First-principles data

PBEsol run on Au1 Bi1 Se3 Sr1 (P21/m) finished: energy of formation = -0.80 eV per atom
PBEsol run on Rb2TcBr2I4 (C2/m) finished: energy of formation = -0.95 eV per atom
MS-PBEl run on Ca2 Cu1 O6 Sc1 (Fm-3m) finished: energy of formation = -1.97 eV per atom
r2SCAN run on Ag2Cu7 (C2/m) finished: energy of formation = 0.07 eV per atom
LDA run on Y2ScIn2 (P4/mbm) (remark: doubtful: it includes the strain energy of another functional's geometry) finished: energy of formation = -0.44 eV per atom
PBEsol run on Sn1 Ti1 V1 (I4/mmm) finished: energy of formation = -0.22 eV per atom
MACE-MPA-0 (machine-learned potential) run on Mn5 Ni1 (P-62m) finished: energy of formation = -0.04 eV per atom
PBEsol run on Ca6SeTe5 (C2/m) finished: energy of formation = -1.71 eV per atom
SevenNet-0 (machine-learned potential) run on Cl2 Cs2 F4 Pt1 (I4/mmm) finished: energy of formation = -1.84 eV per atom
AM05 run on B1 Ga3 P4 (Pmm2) (remark: doubtful: it includes the strain energy of another functional's geometry) finished: energy of formation = -0.29 eV per atom
PBEsol run on Ge1 Mn1 Sc1 (I4/mmm) finished: energy of formation = -0.57 eV per atom
MACE-MPA-0 (machine-learned potential) run on Ag1 Cs1 S3 Te1 (P21/c) finished: energy of formation = -0.44 eV per atom
PBEsol run on Ba1 I6 In1 Sr1 Tl1 (R3) finished: energy of formation = -1.40 eV per atom
PET-OMAD-S (machine-learned potential) run on Al1 Cu10 Ga1 Hg4 (Cmmm) finished: energy of formation = 0.00 eV per atom
PBEsol run on I6 Rb1 Tl2 Y1 (R3) finished: energy of formation = -1.28 eV per atom
WC run on Al1 Ga2 O6 Sc1 (R3) finished: energy of formation = -2.60 eV per atom
SOGGA run on CdZn4Se4Te (R3m) (remark: doubtful: it includes the strain energy of another functional's geometry) finished: energy of formation = -0.50 eV per atom
r2SCAN run on Ca3Mg2NbO6 (C2) finished: energy of formation = -2.71 eV per atom
optB88-vdW run on Ag1 Co1 H6 K2 (P-3m1) (remark: doubtful: it includes the strain energy of another functional's geometry) finished: energy of formation = -0.29 eV per atom
rev-vdW-DF2 run on Ti6In2N (P4/mmm) (remark: doubtful: it includes the strain energy of another functional's geometry) finished: energy of formation = -0.59 eV per atom
PBEsol run on Ag5 Pd1 (Cmmm) finished: energy of formation = -0.04 eV per atom
LDA run on Al5 As2 P3 (C2) (remark: doubtful: it includes the strain energy of another functional's geometry) finished: energy of formation = -0.55 eV per atom
r2SCAN run on Al5 Cu1 Ni6 (Immm) (remark: doubtful: it includes the strain energy of another functional's geometry) finished: energy of formation = -0.59 eV per atom
PBEsol run on Au2 Ba3 Ge4 (C2/m) finished: energy of formation = -0.67 eV per atom
r²SCAN+rVV10 run on Au5 Ta1 (C2/m) finished: energy of formation = 0.01 eV per atom
PET-MAD-S 1.6 (machine-learned potential) run on Pd2 Sn1 Y1 (P63/mmc) finished: energy of formation = -0.94 eV per atom
r²SCAN+rVV10 run on As1 Ni1 O4 (I41md) finished: energy of formation = -1.25 eV per atom
rSCAN run on Al1 Ga2 In1 Se6 (C2/c) (remark: doubtful: it includes the strain energy of another functional's geometry) finished: energy of formation = -0.71 eV per atom
r²SCAN+rVV10 run on NiSe (P63/m) finished: energy of formation = -0.24 eV per atom [experiment: NiSe (phase not stated): formation enthalpy -14.1 kcal/mol (298 K)]
PBEsol run on Ca1 La4 Y1 (P4/mmm) finished: energy of formation = 0.03 eV per atom
MACE-MPA-0 (machine-learned potential) run on C1 Cs1 N1 Se1 (Pnma) finished: energy of formation = -0.44 eV per atom
PBEsol run on C4 Nb1 Ta7 (Pm) finished: energy of formation = -0.65 eV per atom